First-principles data

compound & space group & functional & result \\
\hline
RbScPuCl$_{6}$ & #163 & r²SCAN+U & sizes of spin moments (with spin-orbit coupling, Sc) 0.23 μB; sizes of spin moments (with spin-orbit coupling, Pu) 5.09 μB; net spin moment (with spin-orbit coupling) 5.86 μB per formula unit \\
LiW6CCl18 & P1 & r²SCAN+U & sizes of spin moments (with spin-orbit coupling, C) 0.16 μB \\
CsAmCl$_{6}$ & #166 & r²SCAN+rVV10 & sizes of spin moments (with spin-orbit coupling, Am) 4.45 μB \\
Au2RuF8 & P-1, #2 & r²SCAN+rVV10 & sizes of spin moments (with spin-orbit coupling, Au) 0.17 μB; sizes of spin moments (with spin-orbit coupling, Ru) 1.41 μB \\
Rb3Pb2USe6 & C2/m, #12 & r²SCAN+rVV10 & sizes of spin moments (with spin-orbit coupling, U) 1.22 μB \\
SrFe4Am3O12 & Pm & r²SCAN+U & sizes of spin moments (with spin-orbit coupling, Fe) 3.90 μB; net spin moment (with spin-orbit coupling) 16.49 μB per formula unit \\
Sc$_{4}$Co$_{3}$Au & #123 & r2SCAN meta-GGA & sizes of spin moments (with spin-orbit coupling, Co) 1.28 μB \\
GdNpRu2 & P4/mmm & r2SCAN meta-GGA & sizes of spin moments (with spin-orbit coupling, Gd) 7.17 μB; sizes of spin moments (with spin-orbit coupling, Np) 2.87 μB; sizes of spin moments (with spin-orbit coupling, Ru) 0.59 μB; net spin moment (with spin-orbit coupling) 9.61 μB per formula unit \\
K3Mg2US6 & C2/m & r2SCAN meta-GGA & sizes of spin moments (with spin-orbit coupling, U) 1.10 μB; net spin moment (with spin-orbit coupling) 0.93 μB per formula unit \\
K$_{4}$CuPu$_{3}$O$_{12}$ & #229 & r2SCAN meta-GGA & sizes of spin moments (with spin-orbit coupling, Cu) 0.18 μB; net spin moment (with spin-orbit coupling) 3.18 μB per formula unit \\
VCo$_{2}$Pt$_{8}$ & #12 & r2SCAN meta-GGA & sizes of spin moments (with spin-orbit coupling, V) 1.38 μB; sizes of spin moments (with spin-orbit coupling, Co) 2.15 μB; sizes of spin moments (with spin-orbit coupling, Pt) 0.20 μB; net spin moment (with spin-orbit coupling) 4.11 μB per formula unit \\
FrYbSe$_{2}$ & #166 & r²SCAN+rVV10 & sizes of spin moments (with spin-orbit coupling, Yb) 0.61 μB \\
RaGdB12 & P4/mmm & r2SCAN meta-GGA & sizes of spin moments (with spin-orbit coupling, Gd) 6.98 μB \\
MgWFe$_{4}$ & #216 & r2SCAN meta-GGA & sizes of spin moments (with spin-orbit coupling, W) 0.99 μB; sizes of spin moments (with spin-orbit coupling, Fe) 2.39 μB; net spin moment (with spin-orbit coupling) 7.81 μB per formula unit \\
Rb2Li2NpSe4 & C2/m & r²SCAN+rVV10 & sizes of spin moments (with spin-orbit coupling, Np) 2.88 μB \\
MnTaTe$_{4}$ & #10 & r²SCAN+rVV10 & sizes of spin moments (with spin-orbit coupling, Mn) 3.92 μB; sizes of spin moments (with spin-orbit coupling, Ta) 0.32 μB; net spin moment (with spin-orbit coupling) 4.04 μB per formula unit \\
Mn$_{3}$I$_{7}$Br & #156 & r²SCAN+U+rVV10 & sizes of spin moments (with spin-orbit coupling, Mn) 4.44 μB; net spin moment (with spin-orbit coupling) 13.40 μB per formula unit \\
MnFePt$_{14}$ & #38 & r2SCAN meta-GGA & sizes of spin moments (with spin-orbit coupling, Mn) 4.01 μB; sizes of spin moments (with spin-orbit coupling, Fe) 3.50 μB \\
TlFeCl3 & C2/m & r²SCAN+U+rVV10 & sizes of spin moments (with spin-orbit coupling, Fe) 3.47 μB \\
KLiNpSe$_{3}$ & #11 & r²SCAN+rVV10 & sizes of spin moments (with spin-orbit coupling, Np) 2.85 μB \\
MgMnAu2 & P4/mmm & r2SCAN meta-GGA & sizes of spin moments (with spin-orbit coupling, Mn) 4.22 μB; net spin moment (with spin-orbit coupling) 4.37 μB per formula unit \\
Cs2MnSn3O8 & R3m & r²SCAN+U & sizes of spin moments (with spin-orbit coupling, Mn) 4.20 μB \\
ZrTi$_{5}$Ir$_{6}$ & #71 & r2SCAN meta-GGA & sizes of spin moments (with spin-orbit coupling, Zr) 0.23 μB \\
Rb$_{3}$HgPd$_{2}$F$_{9}$ & #164 & r2SCAN meta-GGA & sizes of spin moments (with spin-orbit coupling, Pd) 1.26 μB \\
Na$_{2}$Pb$_{3}$PuS$_{6}$ & #12 & r²SCAN+rVV10 & sizes of spin moments (with spin-orbit coupling, Pu) 3.85 μB \\
Pu$_{2}$Br$_{5}$ & #11 & r²SCAN+rVV10 & sizes of spin moments (with spin-orbit coupling, Pu) 5.01 μB; net spin moment (with spin-orbit coupling) 10.72 μB per formula unit \\
YCrTaO$_{6}$ & #163 & r²SCAN+U & sizes of spin moments (with spin-orbit coupling, Cr) 1.71 μB; net spin moment (with spin-orbit coupling) 2.00 μB per formula unit \\
Na2PbReCl8 & P2/m & r²SCAN+rVV10 & sizes of spin moments (with spin-orbit coupling, Re) 1.75 μB \\
TlMnIBr$_{2}$ & #11 & r²SCAN+U+rVV10 & sizes of spin moments (with spin-orbit coupling, Mn) 4.41 μB \\
Ti$_{2}$Co$_{2}$Ir$_{2}$ZnIn & #115 & r2SCAN meta-GGA & sizes of spin moments (with spin-orbit coupling, Co) 1.42 μB \\
K$_{3}$NpSi$_{2}$O$_{8}$ & #12 & r2SCAN meta-GGA & sizes of spin moments (with spin-orbit coupling, Np) 1.67 μB; net spin moment (with spin-orbit coupling) 1.88 μB per formula unit \\
Na2PbMnBr8 & P2/m & r²SCAN+U+rVV10 & sizes of spin moments (with spin-orbit coupling, Mn) 4.02 μB; sizes of spin moments (with spin-orbit coupling, Br) 0.10 μB; net spin moment (with spin-orbit coupling) 3.19 μB per formula unit \\